| Crystal | Case | Method | Remark | Gallium-hydrogen bond length, charge state +1 [Å] | Harmonic Ga-H bond-stretching frequency, q = +1 [cm⁻¹] | Anharmonic Ga–H stretching frequency, charge state +1 [cm⁻¹] | Harmonic Ga-D stretching-mode wavenumber in the +1 charge state [cm⁻¹] | Anharmonic Ga-D stretching frequency, charge state +1 [cm⁻¹] |
|---|---|---|---|---|---|---|---|---|
| H-decorated V_O near the interface between Al2O3 and Al0.25Ga0.75N(0001) | 0.8 Å from the Ga-face Al0.25Ga0.75N (0001) interface (interface 1) into the amorphous Al2O3 | r²SCAN | one site in one model; this method missed its lab check | 1.662 | 1615 | 1606 | 1151 | 1146 |